Simulation summary

HSEsol run on I2 Mg1 (P3m1), atomically thin sheet, 1 layer finished: conduction-band effective mass = 0.37 m0
HSE06 hybrid DFT run on Fr3 I1 O1 (P63/mmc) finished: conduction-band effective mass = 0.27 m0
DFT-LDA run on As2 Ca2 Ra1 (P-3m1) finished: conduction-band effective mass = 0.56 m0
r2SCAN meta-GGA run on S2 Sb6 Se4 Te3 (P-1) finished: conduction-band effective mass = 0.16 m0
r2SCAN meta-GGA run on InGa3Al2N6 (P31m) finished: conduction-band effective mass = 0.22 m0
DFT (PBEsol) run on Ba1 F1 La1 S2 (P4/nmm) finished: conduction-band effective mass = 0.45 m0
HISS run on Ca3 O1 S5 (Imm2) finished: conduction-band effective mass = 0.39 m0
r2SCAN meta-GGA run on F6 Ni1 Sn2 (P-3), atomically thin sheet, 2 layers finished: conduction-band effective mass = 2.30 m0